OH-terminated amorphous SiO2 (4.1 OH nm⁻²), reaction O-H* + RuO4 → O-RuO3(OH)* at a full inhibitor layer of CF3COOH (bound by CF3COOH + OH* → C2O2F3* + H2O; 3.4 per nm²), surface cell area 1.45 nm²; rev-vdW-DF2//r2SCAN+rVV10 (remark: not checked against measurements; one patch of a glass that a learned potential made; the slab has a lower form); apparent barrier (transition state vs. separated reactants): 1.57 eV; activation barrier from the adsorbed state: 1.89 eV; ΔETS, inhibited minus uninhibited surface, each at its best site: 0.86 eV; energy of the adsorbed products relative to the separated reactants: 1.52 eV
bare ruthenium(0001), reaction Hf(NMe2)4 → C8H23HfN4* + H* (by C-H scission; Hf(NMe2)4 = tetrakis(dimethylamido)hafnium) at a full inhibitor layer of 1-hexyne (bound by BuCCH → C6H9* + ½ H2; 6.3 per nm²), surface cell area 1.57 nm²; r2SCAN+rVV10 (remark: not checked against measurements; a surface atom is drawn up, over an unknown barrier; from a constrained structure, not a true saddle); apparent barrier (transition state vs. separated reactants): 5.87 eV; activation barrier from the adsorbed state: 6.51 eV; ΔETS, inhibited minus uninhibited surface, each at its best site: 9.44 eV
hydroxylated m-ZrO2(-111) with 4.5 × 10¹⁴ bridging OH/cm², reaction O-H* + MoCl5 → O-MoCl4* + HCl at a full inhibitor layer of acetylacetone (enol) (bound by Hacac + OH* → C5H7O2* + H2O; 3.0 per nm²), surface cell area 1.33 nm²; HSE06-D3(BJ)//r2SCAN+rVV10 (remark: not checked against measurements; an unconfirmed saddle); apparent barrier (transition state vs. separated reactants): 1.02 eV; ΔETS, inhibited minus uninhibited surface, each at its best site: 3.46 eV
OH-terminated amorphous HfO2 (6.7 OH nm⁻²), reaction [C2H5S]* + Hf(NMe2)4 → NMe2* + [C2H5S]Hf(NMe2)3 (Hf(NMe2)4 = tetrakis(dimethylamido)hafnium) at a full inhibitor layer of ethanethiol (bound by EtSH + OH* → C2H5S* + H2O; 3.3 per nm²), surface cell area 1.19 nm²; ωB97M-V//r2SCAN+rVV10 (remark: not checked against measurements; from a constrained structure, not a true saddle; one patch of a glass that a learned potential made; the products lie above the transition state); apparent barrier (transition state vs. separated reactants): -0.39 eV
NH2/NH-terminated amorphous Si3N4 (4.3 NH2/nm², 4.3 NH/nm²), reaction [C4H10N]H* + HfCp(NMe2)3 → [C4H10N]Hf(C5H5)(NMe2)2* + HNMe2 (HfCp(NMe2)3 = (cyclopentadienyl)tris(dimethylamido)hafnium) at a full inhibitor layer of butylamine (bound by BuNH2 → C4H11N*; 1.7 per nm²), surface cell area 1.16 nm²; ωB97M-V//r2SCAN+rVV10 (remark: not checked against measurements; an unconfirmed saddle; its edge-sharing tetrahedra may be unusually reactive; one patch of a glass that a learned potential made; other bonds change too; the slab has a lower form); apparent barrier (transition state vs. separated reactants): -0.10 eV; activation barrier from the adsorbed state: 1.15 eV
porous methylated silica glass (SiCOH) containing two CH3 groups per three Si (modeled by Si27C18O45H54), reaction Si-CH3 + HCl → Si-Cl + CH4 of one molecule with one Si-CH3 bond, at one 1.84 Å bond picked for a low transition state, with the attacked Si bonded to O at 1.62, O at 1.62, O at 1.63 and C at 1.84 Å, and the leaving C to 3 H and 1 Si at angles of 111°, 111° and 112° to the bond; r2SCAN on r2SCAN+rVV10 geometries (remark: barely checked against measurements; the glass is a bond-switching model; probably about 0.2 eV too low, to judge by coupled cluster on molecules); ΔE‡ (relative to the separated gas molecule and glass): 1.65 eV; activation energy Ea from the lowest-energy pre-reaction state at the bond: 1.89 eV
hydrogenated a-SiCN containing 39 atom % H (Si36N22C28H54 supercell), reaction Si-N + NH3 → Si-NH2 + H-N of one molecule with one Si-N bond, cleavage of one typical 1.72 Å bond between the attacked Si (bonded to 2 N, 2 C) and N (bonded to 3 Si, at 113° and 121° to the cleaved bond); r2SCAN+rVV10 (remark: barely checked against measurements; the glass is a bond-switching model; probably about 0.2 eV too low, to judge by coupled cluster on molecules; the attacked bond doesn't fully break; a higher saddle may lie on the way); ΔE‡ (relative to the separated gas molecule and glass): 2.15 eV; activation energy Ea from the lowest-energy pre-reaction state at the bond: 2.57 eV
bare Cu(111), reaction [C6H5N]H* + SiH3(NiPr2) → [C6H5N]SiH3* + HNiPr2 (SiH3(NiPr2) = (diisopropylamino)silane) at a full inhibitor layer of aniline (bound by aniline → C6H6N* + ½ H2; 5.4 per nm²), less one molecule per cell,, 1.48 nm² cell; r2SCAN+rVV10 (remark: not checked against measurements; a higher saddle may lie on the way; an unconfirmed saddle; other bonds change too); apparent barrier (transition state vs. separated reactants): 1.35 eV; activation barrier from the adsorbed state: 1.74 eV